Crystal; Space group; Case; Functional; Result
hexagonal Hf5In3; P63/mcm; W_Hf (8-fold site), on 1 of 20 sublattice sites; r2SCAN+SOC; electronic density of states near the Fermi level (within about 0.4 eV) 0.700 states/eV per atom
ZrMo2 Laves phase; -; Zr_Mo (q = 0), 24-site supercell; LDA; electronic density of states near the Fermi level (within about 0.4 eV) 0.719 states/eV per atom
hexagonal tungsten mononitride; P-6m2; Re_W, on 1 of 18 sublattice sites; PBEsol; electronic density of states near the Fermi level (within about 0.4 eV) 0.447 states/eV per atom
tetragonal Ti2CoGa; P4/mmm; -; r²SCAN; electronic density of states near the Fermi level (within about 0.4 eV) 0.939 states/eV per atom
Hf4PtSe6Te4; P3m1; -; rev-vdW-DF2; electronic density of states near the Fermi level (within about 0.4 eV) 0.203 states/eV per atom
hexagonal MoIr3; P63/mmc; In_Mo, on 1 of 6 sublattice sites; r²SCAN; electronic density of states near the Fermi level (within about 0.4 eV) 0.496 states/eV per atom
hexagonal SrRh6Ge3Si; P-6m2; -; r2SCAN+D3(BJ)-ATM; electronic density of states near the Fermi level (within about 0.4 eV) 0.379 states/eV per atom
monoclinic Nb2VCN2; Pm; -; PBEsol; electronic density of states near the Fermi level (within about 0.4 eV) 0.492 states/eV per atom
Au3Ag2In4; P3m1; neutral In-on-Ag antisite (10-fold site), 36-atom cell; r2SCAN+SOC; electronic density of states near the Fermi level (within about 0.4 eV) 0.334 states/eV per atom
Pt5Pd2Zn; Pbam; Mn substituting for Pt (site 3 of 3), 5% Mn; r2SCAN+rVV10; "electronic density of states near the Fermi level (within about 0.4 eV) 0.968 states/eV per atom; spin polarization ratio near the Fermi energy -0.68 %; largest single-site spin moment (m_max) 4.165 μ_B"
tetragonal Sc2RuBi; P4/mmm; Mn_Sc, on 1 of 16 sublattice sites; PBEsol; "electronic density of states near the Fermi level (within about 0.4 eV) 0.390 states/eV per atom; spin polarization ratio near the Fermi energy 1.15 %; M_tot per cell 4.469 μ_B; largest single-site spin moment (m_max) 3.839 μ_B"
rhombohedral BaCu4As2; R-3m; S_As, on 1 of 8 sublattice sites; HSE06; electronic density of states near the Fermi level (within about 0.4 eV) 0.152 states/eV per atom
monoclinic Mg6AuZn; C2/m; -; MS-B86bl; electronic density of states near the Fermi level (within about 0.4 eV) 0.331 states/eV per atom
tetragonal PtPdNi2; P4/mmm; Vac_Pd (q = 0), 32-site supercell; PBEsol; "electronic density of states near the Fermi level (within about 0.4 eV) 1.533 states/eV per atom; spin polarization ratio near the Fermi energy -44.46 %; largest single-site spin moment (m_max) 0.789 μ_B"
orthorhombic InGa2N2As; Imm2; Vac_Ga (q = 0) (next to 4 N), 30-site supercell; PBEsol; electronic density of states near the Fermi level (within about 0.4 eV) 0.168 states/eV per atom
rhombohedral SrAg3Se3; R-3; -; r²SCAN; electronic density of states near the Fermi level (within about 0.4 eV) 0.667 states/eV per atom